{"compound": "zinc blende GaN with Mg on 25% of the cation sites and Zr on 25% of the cation sites", "system": "stress-free, one quasi-random Ga24Mg12Zr12N48 cell", "method": "LDA", "remark": "not checked against measurements", "cell parameter a [Å]": 4.627}
{"compound": "GaN in the layered hexagonal phase, with the layers constrained to be flat", "system": "film constrained in plane to the (0001) net of the wurtzite phase, equibiaxial strain -2%", "method": "LDA", "remark": "not checked against measurements", "cell parameter a [Å]": 3.090, "lattice parameter c [Å]": 5.232}
{"compound": "wurtzite AlN with Zn on 8.33% of the cation sites and Hf on 8.33% of the cation sites", "system": "(0001) film at 0% biaxial strain, one quasi-random Al40Zn4Hf4N48 cell", "method": "r2SCAN+rVV10", "remark": "not checked against measurements", "cell parameter a [Å]": 3.162, "lattice parameter c [Å]": 5.007}
{"compound": "polar orthorhombic (Pca21) ZrO2 with Y on 6.25% of the cation sites and compensating vacancies on 1.56% of the O sites", "system": "stress-free, one quasi-random Zr30Y2O63 cell", "method": "HSE06", "remark": "not checked against measurements", "cell parameter a [Å]": 5.278, "unit-cell parameter b [Å]": 5.073, "lattice parameter c [Å]": 5.111}
{"compound": "rock salt Al0.83Sc0.17N with Y on 4.17% of the cation sites", "system": "stress-free, one quasi-random Al38Sc8Y2N48 cell", "method": "PBEsol", "remark": "not checked against measurements", "cell parameter a [Å]": 4.178}
{"compound": "cation-deficient rocksalt GaN with 18.8% Si and 6.25% compensating vacancies on the cation sublattice", "system": "zero pressure, one Ga36Si9N48 SQS", "method": "r2SCAN+rVV10", "remark": "not checked against measurements", "cell parameter a [Å]": 4.161}
{"compound": "211 MAX phase V2AlC", "experiment": "a = 2.91, c = 13.19 Å (MAX phase)", "method": "RPBE", "unit-cell edge length a [Å]": 2.9233, "c [Å]": 13.2296}
{"compound": "TiO2 in the rutile structure with Sc on 2 of the Ti sites and 1 O site left vacant in 16 formula units", "system": "lowest-energy configuration in the search, zero-stress geometry, symmetry P1, a ≤ b along the parent rutile axes", "method": "LDA", "remark": "not checked against measurements; the rutile cell can't hold a distortion that may lower it", "lattice parameter along the a axis [Å]": 4.567, "b lattice parameter [Å]": 4.576, "c [Å]": 2.967, "cell volume per formula unit [Å3]": 30.99, "maximum deviation of the cell angles from 90° [deg]": 1.6}
{"compound": "polar orthorhombic (Pca21) ZrO2 with Sr on 6.25% of the cation sites and compensating vacancies on 3.12% of the O sites", "system": "stress-free, one quasi-random Zr30Sr2O62 cell", "method": "r2SCAN+rVV10", "remark": "not checked against measurements", "cell parameter a [Å]": 5.293, "unit-cell parameter b [Å]": 5.067, "lattice parameter c [Å]": 5.134}
{"compound": "wurtzite ZnO alloyed with Li and B at 4.17% and 4.17% of the cation sites, respectively", "system": "zero pressure, one Zn44Li2B2O48 SQS", "method": "r2SCAN+rVV10", "remark": "not checked against measurements", "cell parameter a [Å]": 3.188, "lattice parameter c [Å]": 5.141}
{"compound": "(Mg, La) co-substituted perovskite SrTiO3 (1 Mg on Ti sites and 2 La on Sr sites per 8 formula units)", "system": "zero-stress geometry in P1, lowest-energy atomic arrangement found, axes chosen so that apc ≤ bpc ≤ cpc", "method": "LDA", "remark": "not checked against measurements", "lattice parameter along the a axis [Å]": 3.842, "b lattice parameter [Å]": 3.853, "c [Å]": 3.887, "cell volume per formula unit [Å3]": 57.52, "average cation–anion–cation bond angle between linked octahedra [deg]": 166.4, "maximum deviation of the cell angles from 90° [deg]": 0.3}
{"compound": "B-doped wurtzite AlN with B on 4.17% of cation sites", "system": "(0001) film, +3% biaxial strain, one Al46B2N48 SQS", "method": "LDA", "remark": "not checked against measurements", "cell parameter a [Å]": 3.159, "lattice parameter c [Å]": 4.812}
{"compound": "sphalerite-type Al0.75Sc0.25N with Lu occupying 4.17% of the cation sublattice", "system": "zero pressure, one Al34Sc12Lu2N48 SQS", "method": "r2SCAN+rVV10", "remark": "not checked against measurements", "cell parameter a [Å]": 4.520}
{"compound": "SrPdIn", "space_group": "Pnma", "system": "axes b < a < c", "method": "r²SCAN", "unit-cell edge length a [Å]": 7.635, "b-axis lattice constant [Å]": 4.554, "c [Å]": 8.593}
{"compound": "Zn0.67Mg0.33O (wurtzite), Ge content 2.08% of cation sites, compensating cation vacancies 2.08% of cation sites", "system": "zero pressure, one Zn30Mg16GeO48 SQS", "method": "LDA", "remark": "not checked against measurements", "cell parameter a [Å]": 3.211, "lattice parameter c [Å]": 5.110}
{"compound": "vacancy-compensated Sc-doped Pca2₁ Hf0.5Zr0.5O2, Sc on 12.5% of cation sites and vacancies on 3.12% of O sites", "system": "(111) film, 0% biaxial strain, one Hf14Zr14Sc4O62 SQS", "method": "PBEsol", "remark": "not checked against measurements", "cell parameter a [Å]": 5.206, "unit-cell parameter b [Å]": 5.041, "lattice parameter c [Å]": 5.083}